Simulation summary

Y3Zn2Si [P4/mmm], on the lattice of Y3Zn2Ga
functional: rev-vdW-DF2
density of states N(E) averaged over approximately E_F ± 0.2 eV: 0.694 states/eV per atom

AlAsGeSe [P3m1]
functional: PBEsol+D3(BJ)
remark: without LO-TO splitting
maximum zone-center phonon frequency (no LO-TO splitting): 418 cm^-1

MgZn4Se3Te2 [R3m]
functional: HSE06
theoretical lowest direct band-gap energy E_dir: 1.692 eV
orientationally averaged effective hole mass (harmonic average): 0.308 m0

La6MnZnN2 [I4/mmm]
functional: LDA
volume: 22.2 Å^3/atom